At the rev-vdW-DF2 level, SbAs (space group Pmma) (Pmma order with 67% unlike pairs) shows an energy relative to the Imm2 order of 46.85 meV/atom.